First-principles data

AcCsOSe in No. 160 by DFT (PBEsol) (remark: doubtful) -> hole eff. mass (directional harmonic avg.) 0.995 m_e
HfO8SiZr2 in No. 121 by r2SCAN+D3(BJ) -> hole eff. mass (directional harmonic avg.) 2.131 m_e
PSb3Si2Zn2 in No. 5 by LAK -> hole eff. mass (directional harmonic avg.) 0.187 m_e
CGe2Si6Sn in No. 8 by GFN1-xTB (tight binding) (remark: doubtful: the gap is so narrow that the bands may be inverted) -> hole eff. mass (directional harmonic avg.) 0.256 m_e
F5KNaORbTi in No. 44 by r2SCAN+D3(BJ) -> hole eff. mass (directional harmonic avg.) 3.650 m_e, Γ-point frequency of the computational cell's topmost phonon branch 887.1 cm-1
NiNb2O6 in C2/m by vdW-DF (remark: doubtful) -> hole eff. mass (directional harmonic avg.) 1.721 m_e
SnTe4Zn3 in No. 121 by MGGAC -> hole eff. mass (directional harmonic avg.) 0.515 m_e
AlInN5Sc3 in No. 44 by DFT (PBEsol) -> hole eff. mass (directional harmonic avg.) 0.466 m_e
Ag2CuTaTe4 in No. 111 by rev-vdW-DF2 -> hole eff. mass (directional harmonic avg.) 0.540 m_e
Mg2S4SeZn3 in No. 119 by DFT (r2SCAN) -> hole eff. mass (directional harmonic avg.) 0.533 m_e
CdO8S2Sr in No. 164 by DFT (PBEsol) (remark: doubtful) -> hole eff. mass (directional harmonic avg.) 2.549 m_e
Ge2S2Te in No. 9 by DFT (r2SCAN) -> hole eff. mass (directional harmonic avg.) 1.280 m_e, Hill-averaged shear modulus GH 4.79 GPa, Hill-averaged Young's modulus 11.86 GPa, VRH Poisson's ratio 0.237, longitudinal sound velocity vl (polycrystalline) 2.101 km s⁻¹, transverse wave speed cT in a polycrystalline solid 1.233 km s⁻¹
RbLiMgS2 in I-4m2 by DFT (r2SCAN) -> hole eff. mass (directional harmonic avg.) 1.331 m_e
Mg5SSe4 in No. 139 by DFT (r2SCAN) -> hole eff. mass (directional harmonic avg.) 0.434 m_e
KRbSe4SrZn2 in No. 8 by optB88-vdW -> hole eff. mass (directional harmonic avg.) 0.764 m_e
N6Ti2Zn3Zr in No. 157 by DFT (r2SCAN) -> hole eff. mass (directional harmonic avg.) 0.468 m_e, Γ-point frequency of the computational cell's topmost phonon branch 699.5 cm-1, formation energy referenced to the P3m1 phases of ZnZrN2 and ZnTiN2 10.69 meV atom⁻¹